Simulation summary

r2SCAN with HSE06 band edges gives the point defect $\mathrm{Cr_{Ga}}$ in Ga$_2$O$_3$ (gallia) (Pbcn, no. 60) a FWHM at room temperature of the luminescence from electron capture by a centre of charge +1 of 0.68 eV.